DFT results

We ran r2SCAN+rVV10 with independent particles and HSE06's gap on the copper mercury iodide Cu₂HgI₄ [I-42m] (gap: HSE06, wavelength: 1550, thickness: 500) and found that its IPA optical dielectric constant is 5.93.
We ran r2SCAN with independent particles and HSE06's gap on the cesium thallium hafnium oxide CsTlHfO₃ [Cmcm] (gap: HSE06, wavelength: 589, thickness: 500) and found that its IPA optical dielectric constant is 3.74.
When KNaAg₂(CO₃)₂ [Cm] (gap: HSE06, wavelength: 589, thickness: 500) is calculated with r2SCAN with independent particles and HSE06's gap, the IPA optical dielectric constant is 3.32.
When AgCoS2 [R-3m] (gap: HSE06, wavelength: 2000, thickness: 500) is calculated with r2SCAN+rVV10 with independent particles and HSE06's gap, the IPA optical dielectric constant is 10.01.
We ran r2SCAN+rVV10 with independent particles and HSE06's gap on the cesium gold telluride CsAuTe [Pmma] (gap: HSE06, wavelength: 589, thickness: 500) and found that its IPA optical dielectric constant is 5.99.
We ran r2SCAN+D4 with independent particles and HSE06's gap on alpha-BiI (gap: HSE06, wavelength: 589, thickness: 500) and found that its IPA optical dielectric constant is 9.34.
When LiAg₂SbS₃ [Cc] (gap: HSE06, wavelength: 589, thickness: 500) is calculated with r2SCAN+rVV10 with independent particles and HSE06's gap, the IPA optical dielectric constant is 7.11.
When Cs5Bi3B2S10 [P2/m] (gap: HSE06, wavelength: 589, thickness: 500) is calculated with r2SCAN+rVV10 with independent particles and HSE06's gap, the IPA optical dielectric constant is 6.00.